Simulation summary

According to r2SCAN, Ti3Ni3Al2 in Pm (+2% uniaxial strain along [001]) has a DOS near EF (about ±0.2 eV) of 0.816 states/eV per atom.
At the PBE level, rhombohedral Al2Cu3 in R-3m shows a DOS near EF (about ±0.2 eV) of 0.294 states/eV per atom.
At the r2SCAN level, W2CoPt in Pmm2 (at 2 GPa) shows a DOS near EF (about ±0.2 eV) of 0.520 states/eV per atom and a mean Fermi velocity ⟨vF⟩ of 4.885 10⁵ m/s.
According to PBE, rock-salt NbC in Fm-3m has a DOS near EF (about ±0.2 eV) of 0.370 states/eV per atom and a mean Fermi velocity ⟨vF⟩ of 8.032 10⁵ m/s.
At the LDA (VWN) level, trigonal ScTaSe2Te2 in P3m1 shows a DOS near EF (about ±0.2 eV) of 0.662 states/eV per atom.
At the optB88-vdW level, B2 ScAg in Pm-3m shows a DOS near EF (about ±0.2 eV) of 0.842 states/eV per atom and a mean Fermi velocity ⟨vF⟩ of 4.326 10⁵ m/s.
According to PBE, tetragonal PbCdS2 in P4/mmm (at the lattice parameters of PbCdSe2) has a DOS near EF (about ±0.2 eV) of 0.128 states/eV per atom.
At the PBE level, cubic AuSiAs in F-43m shows a DOS near EF (about ±0.2 eV) of 0.325 states/eV per atom.
According to PBEsol, trigonal CoPdNi in P3m1 (+3% (11-20) biaxial strain, out-of-plane dimension fixed) has a DOS near EF (about ±0.2 eV) of 1.288 states/eV per atom, a mean Fermi velocity ⟨vF⟩ of 2.913 10⁵ m/s, a spin polarization around the Fermi energy of -71.45 %, a maximum local spin moment of 1.861 μB, a strain energy of 30.38 meV atom⁻¹ and an average in-plane stress (σxx + σyy)/2 (tensile > 0) of 12.61 GPa.
At the PBE level, B33 CuZr shows a DOS near EF (about ±0.2 eV) of 0.951 states/eV per atom and a mean Fermi velocity ⟨vF⟩ of 2.357 10⁵ m/s.
According to revPBE, orthorhombic Ca2AgSn in Amm2 (ε_biax = -1.2% in the (100) plane) (remark: doubtful: the k-mesh, or the interpolation on it, may be too coarse) has a DOS near EF (about ±0.2 eV) of 0.530 states/eV per atom and a mean Fermi velocity ⟨vF⟩ of 4.329 10⁵ m/s.
According to PBE, L12 ZrIr3 in Pm-3m has a DOS near EF (about ±0.2 eV) of 0.710 states/eV per atom and a mean Fermi velocity ⟨vF⟩ of 4.989 10⁵ m/s.
According to PBE, K2NiF4-type Sr2MoO4 has a DOS near EF (about ±0.2 eV) of 0.354 states/eV per atom.
At the PBEsol level, monoclinic Hf2ZrTiN4 in P2/m (ε_biax = -0.5% in the (001) plane) shows a DOS near EF (about ±0.2 eV) of 0.375 states/eV per atom, a strain energy of 0.851 meV atom⁻¹ and an average in-plane stress (σxx + σyy)/2 (tensile > 0) of -2.395 GPa.
According to revPBE, hexagonal Mg2MoN2F in P-6m2 has a DOS near EF (about ±0.2 eV) of 0.413 states/eV per atom.
According to PBEsol, orthorhombic NiAg2 in Immm has a DOS near EF (about ±0.2 eV) of 0.662 states/eV per atom and a mean Fermi velocity ⟨vF⟩ of 4.331 10⁵ m/s.